- Zn2Hg2SSeTe2 (space group Cmm2): DFT-r2SCAN (remark: without LO-TO splitting) top optical phonon 253 cm-1